Simulation summary

## the gas-phase oxidative addition MoCp2 + N2H4 → Mo(NH2)2Cp2
ωB97M-V on a saddle from the learned potential OrbMol-v2 results
remark: not checked against measurements; DFT didn't confirm this saddle
transition-state electronic energy relative to the separated reactants (singlet path): 176.5 kJ/mol
transition-state electronic energy relative to the separated reactants (triplet path): 202.1 kJ/mol